{"compound": "aminated (001) facet of monoclinic HfO₂ with bridge sites occupied by NH₂ at 3.8 groups/nm² and OH at 3.8 groups/nm²", "system": "reaction Mo(CO)6 → Mo(CO)5* + CO, supercell area of 1.06 nm²", "method": "r2SCAN+rVV10", "remark": "the slab has a lower form", "Mo–O separation at the saddle point for the bond that forms [Å]": 3.13, "Mo–C separation at the saddle point for the bond that breaks [Å]": 2.89, "lower bound for the imaginary normal-mode frequency of the first-order saddle point [cm-1]": 127, "ΔZPE‡ relative to the separated reactants [eV]": -0.02}